WC gives Ce₃Sn (Pm-3m, cubic) a magnetic moment per atom of 0.64 μB/atom.